Simulation summary

LAK on r2SCAN geometries predicts that an O atom (bonded to 2 In and 2 Ga; 3.41 Å from the defect) at interstitial H (charge -1; as a hydroxyl; nearest metals Zn at 2.3 Å, Ga at 2.3 Å, In at 2.5 Å, Ga at 2.8 Å and Ga at 3.0 Å) in amorphous mixed oxide of indium, gallium and zinc in the atomic proportions 1:4:1 (remark: such values missed their lab check; a learned potential made the glass; metals trap two of the electrons, and in HSE06 such forms are almost never as stable as charge +1) has a C_Q(¹⁷O) of 3.79 MHz. HSE06 on r2SCAN geometries gives an O atom (bonded to 3 In and 1 Zn; 3.33 Å from the defect) at an O vacancy (charge 0; the missing O was bonded to 3 In; nearest metals In at 1.4 Å, In at 2.1 Å, In at 2.2 Å, Ga at 3.1 Å and Zn at 3.3 Å) in amorphous In-Ga-Zn oxide (In:Ga:Zn = 2:3:1) (remark: such values missed their lab check; a learned potential made the glass) a C_Q(¹⁷O) of -2.68 MHz. HSE06 on r2SCAN geometries predicts that an O atom (bonded to 3 Ga at 1.92 to 2.09 Å) in amorphous In-Ga oxide (In:Ga = 1:2) (defect-free, quenched sample 5) (remark: such values missed their lab check; a learned potential made the glass) has a C_Q(¹⁷O) of -3.51 MHz. DFT-r2SCAN gives an O atom (bonded to 2 In, 1 Ga and 1 Zn; 2.66 Å from the defect) at interstitial H (charge +1; as a hydroxyl; nearest metals Zn at 2.4 Å, Zn at 2.5 Å, In at 2.6 Å, Ga at 2.6 Å and Ga at 2.8 Å) in amorphous mixed oxide of indium, gallium and zinc in the atomic proportions 4:1:1 (remark: such values missed their lab check; a learned potential made the glass) a C_Q(¹⁷O) of 2.57 MHz and a quadrupolar asymmetry of 0.60. HSE06 on r2SCAN geometries gives an O atom (bonded to 2 In and 1 Zn; 2.55 Å from the defect) at an O vacancy with one H 2.4 Å away (charge -1; as H on metal; the missing O was bonded to 2 In, 1 Ga and 1 Zn; the metals nearest to the vacant site are In at 1.5 Å, In at 1.8 Å, Zn at 2.6 Å, Ga at 2.9 Å and Zn at 3.7 Å) in amorphous mixed oxide of indium, gallium and zinc in the atomic proportions 5:1:3 (remark: such values missed their lab check; a learned potential made the glass; it may ionize in a larger cell; metals trap two of the electrons, and in HSE06 such forms are almost never as stable as charge +1) a C_Q(¹⁷O) of 5.31 MHz. LAK on r2SCAN geometries gives an O atom (bonded to 1 In and 2 Ga; to 2 In and 2 Ga without the defect; 2.53 Å from the defect) at interstitial H (charge -1; as H on metal; nearest metals In at 1.8 Å, In at 1.9 Å, Ga at 2.9 Å, Ga at 3.0 Å and Ga at 3.1 Å) in amorphous mixed oxide of indium, gallium and zinc in the atomic proportions 3:2:1 (remark: such values missed their lab check; a learned potential made the glass; usually not the lowest form at this charge; includes a lasting rearrangement of the glass) a C_Q(¹⁷O) of 4.28 MHz. LAK on r2SCAN geometries predicts that an O atom (bonded to 2 In and 2 Zn; 2.87 Å from the defect) at an O vacancy (charge +2; the missing O was bonded to 1 In and 2 Ga; nearest metals In at 2.2 Å, Ga at 2.4 Å, Ga at 2.8 Å, Ga at 2.9 Å and Zn at 3.0 Å) in amorphous mixed oxide of indium, gallium and zinc in the atomic proportions 1:3:2 (remark: such values missed their lab check; a learned potential made the glass) has a C_Q(¹⁷O) of -1.71 MHz. DFT-r2SCAN predicts that an O atom (of a hydroxyl; neighbours Zn at 1.96 Å (which has 4 O), Zn at 2.00 Å (5 O), In at 2.29 Å (6 O); H at 1.020 Å; 1.02 Å from the defect) at interstitial H (charge +1; as a hydroxyl; nearest metals Zn at 2.4 Å, Zn at 2.4 Å, Zn at 2.5 Å, In at 2.7 Å and Zn at 2.8 Å) in amorphous mixed oxide of indium, gallium and zinc in the atomic proportions 1:1:2 (remark: such values missed their lab check; a learned potential made the glass; includes a lasting rearrangement of the glass) has a C_Q(¹⁷O) of -3.41 MHz and a quadrupolar asymmetry of 0.72. DFT-r2SCAN gives an O atom (bonded to 3 In and 1 Ga; to 2 In and 1 Ga without the defect; 3.38 Å from the defect) at an O vacancy with one H 2.1 Å away (charge -1; as H on metal; the missing O was bonded to 3 In and 1 Zn; the metals nearest to the vacant site are Zn at 1.7 Å, In at 1.7 Å, In at 2.1 Å, In at 2.6 Å and Zn at 3.6 Å) in amorphous mixed oxide of indium, gallium and zinc in the atomic proportions 2:1:2 (remark: such values missed their lab check; a learned potential made the glass; it may ionize in a larger cell; metals trap two of the electrons, and in HSE06 such forms are almost never as stable as charge +1) a C_Q(¹⁷O) of 2.56 MHz and a quadrupolar asymmetry of 0.73. HSE06 on r2SCAN geometries predicts that an O atom (bonded to 1 In and 3 Zn; 3.26 Å from the defect) at an O vacancy holding one H (charge +1; as H on metal; the missing O was bonded to 4 Zn; nearest metals Zn at 1.9 Å, Zn at 2.0 Å, Zn at 2.0 Å, Zn at 3.0 Å and Zn at 3.5 Å) in non-crystalline In-Zn oxide of metal composition In:Zn = 1:3 (remark: such values missed their lab check; a learned potential made the glass) has a C_Q(¹⁷O) of 3.09 MHz. HSE06 on r2SCAN geometries gives an O atom (bonded to 2 In and 2 Zn at 1.99 to 2.19 Å) in non-crystalline In-Zn oxide of metal composition In:Zn = 1:2 (no defects, quench #3) (remark: such values missed their lab check; a learned potential made the glass) a C_Q(¹⁷O) of -2.95 MHz. HSE06 on r2SCAN geometries predicts that an O atom (neighbours Ga at 1.81 Å (which has 4 O), In at 2.19 Å (5 O), In at 2.37 Å (7 O); 2.48 Å from the defect) at an O vacancy holding two H (charge 0; as two H on metals; the missing O was bonded to 2 In and 2 Ga; nearest metals Ga at 1.8 Å, In at 2.3 Å, Ga at 2.5 Å, In at 2.6 Å and Ga at 3.5 Å) in amorphous In-Ga oxide (In:Ga = 3:1) (remark: such values missed their lab check; a learned potential made the glass; the sign means little, as η is near 1) has a C_Q(¹⁷O) of 5.58 MHz and a quadrupolar asymmetry of 0.92. DFT-r2SCAN gives an O atom (bonded to 3 Zn; 3.91 Å from the defect) at an O vacancy holding one H (charge +1; as H on metal; the missing O was bonded to 1 Ga and 2 Zn; nearest metals Ga at 1.8 Å, Zn at 1.9 Å, Zn at 2.4 Å, Zn at 3.3 Å and Zn at 3.6 Å) in non-crystalline Ga-Zn oxide of metal composition Ga:Zn = 1:5 (remark: such values missed their lab check; a learned potential made the glass) a C_Q(¹⁷O) of 4.63 MHz and a quadrupolar asymmetry of 0.39. HSE06 on r2SCAN geometries predicts that an O atom (bonded to 2 Ga and 1 Zn; 3.01 Å from the defect) at an O vacancy holding two H (charge 0; as two H on metals; the missing O was bonded to 2 Ga and 1 Zn; nearest metals Ga at 1.8 Å, Ga at 2.1 Å, Zn at 2.1 Å, Ga at 3.5 Å and Zn at 3.7 Å) in amorphous Ga-Zn oxide (Ga:Zn = 1:1) (remark: such values missed their lab check; a learned potential made the glass) has a C_Q(¹⁷O) of 6.66 MHz. DFT-r2SCAN predicts that an O atom (bonded to 1 In and 2 Ga; 3.66 Å from the defect) at an O vacancy (charge 0; the missing O was bonded to 1 In and 2 Ga; nearest metals In at 1.5 Å, Ga at 1.8 Å, Ga at 2.5 Å, Ga at 3.0 Å and Ga at 3.6 Å) in non-crystalline In-Ga oxide of metal composition In:Ga = 1:1 (remark: such values missed their lab check; a learned potential made the glass) has a C_Q(¹⁷O) of 5.12 MHz and a quadrupolar asymmetry of 0.26. DFT-r2SCAN predicts that an O atom (bonded to 2 In and 2 Zn; 3.51 Å from the defect) at an O vacancy (charge 0; the missing O was bonded to 1 In, 1 Ga and 1 Zn; nearest metals Zn at 1.5 Å, In at 1.6 Å, Ga at 2.6 Å, Ga at 3.3 Å and In at 3.7 Å) in a-InGaZnO4 obtained at a quenching rate of 3 K ps⁻¹ (remark: such values missed their lab check; a learned potential made the glass) has a C_Q(¹⁷O) of 3.11 MHz and a quadrupolar asymmetry of 0.38. HSE06 on r2SCAN geometries predicts that an O atom (bonded to 1 In and 3 Zn at 1.96 to 2.08 Å) in amorphous mixed oxide of indium, gallium and zinc in the atomic proportions 1:2:1 (no defects, quench #5) (remark: such values missed their lab check; a learned potential made the glass) has a C_Q(¹⁷O) of -2.57 MHz. DFT-r2SCAN gives an O atom (bonded to 1 In and 2 Ga; 2.15 Å from the defect) at an O vacancy (charge 0; the missing O was bonded to 1 In and 2 Ga; nearest metals Ga at 1.3 Å, Ga at 1.4 Å, In at 2.6 Å, Ga at 3.3 Å and In at 3.7 Å) in non-crystalline In-Ga oxide of metal composition In:Ga = 1:5 (remark: such values missed their lab check; a learned potential made the glass) a C_Q(¹⁷O) of 5.91 MHz and a quadrupolar asymmetry of 0.41. HSE06 on r2SCAN geometries predicts that an O atom (bonded to 3 In and 1 Zn; 2.98 Å from the defect) at interstitial H (charge -1; as a hydroxyl; nearest metals Zn at 2.4 Å, In at 2.6 Å, In at 2.9 Å, In at 3.0 Å and In at 3.0 Å) in amorphous In-Zn oxide (In:Zn = 5:1) (remark: such values missed their lab check; a learned potential made the glass; the structure isn't a minimum in HSE06; it may ionize in a larger cell; metals trap two of the electrons, and in HSE06 such forms are almost never as stable as charge +1; includes a lasting rearrangement of the glass) has a C_Q(¹⁷O) of 2.68 MHz. HSE06 on r2SCAN geometries gives an O atom (bonded to 2 In and 1 Zn at 1.93 to 2.13 Å) in amorphous In-Ga-Zn oxide (In:Ga:Zn = 5:1:6) (defect-free, quenched sample 5) (remark: such values missed their lab check; a learned potential made the glass) a C_Q(¹⁷O) of 3.13 MHz. DFT-r2SCAN gives an O atom (bonded to 3 Ga and 1 Zn; to 2 Ga and 1 Zn without the defect; 3.02 Å from the defect) at an O vacancy with one H 2.6 Å away (charge -1; as H on metal; the missing O was bonded to 3 Ga; the metals nearest to the vacant site are Ga at 1.4 Å, Ga at 1.6 Å, Ga at 2.2 Å, Ga at 3.4 Å and Zn at 3.4 Å) in non-crystalline Ga-Zn oxide of metal composition Ga:Zn = 2:1 (remark: such values missed their lab check; a learned potential made the glass; metals trap two of the electrons; the sign means little, as η is near 1) a C_Q(¹⁷O) of -3.14 MHz and a quadrupolar asymmetry of 0.95. HSE06 on r2SCAN geometries predicts that an O atom (bonded to 3 In; 2.56 Å from the defect) at an O vacancy holding two H (charge +2; as one H on metal and a hydroxyl; the missing O was bonded to 4 In; nearest metals In at 1.9 Å, In at 2.0 Å, In at 2.4 Å, In at 2.6 Å and In at 3.3 Å) in non-crystalline In-Zn oxide of metal composition In:Zn = 2:1 (remark: such values missed their lab check; a learned potential made the glass; includes a lasting rearrangement of the glass) has a C_Q(¹⁷O) of 4.91 MHz. DFT-r2SCAN gives an O atom (bonded to 2 In and 2 Zn at 1.97 to 2.24 Å) in non-crystalline In-Zn oxide of metal composition In:Zn = 1:1 (no defects, quench #6) (remark: such values missed their lab check; a learned potential made the glass) a C_Q(¹⁷O) of 3.25 MHz and a quadrupolar asymmetry of 0.89. DFT-r2SCAN predicts that an O atom (bonded to 1 In, 1 Ga and 2 Zn; 3.11 Å from the defect) at an O vacancy (charge 0; the missing O was bonded to 3 In and 1 Zn; nearest metals In at 2.0 Å, Zn at 2.4 Å, In at 2.5 Å, In at 2.5 Å and In at 3.0 Å) in amorphous mixed oxide of indium, gallium and zinc in the atomic proportions 1:3:6 (remark: such values missed their lab check; a learned potential made the glass; it may ionize in a larger cell) has a C_Q(¹⁷O) of -2.18 MHz and a quadrupolar asymmetry of 0.26.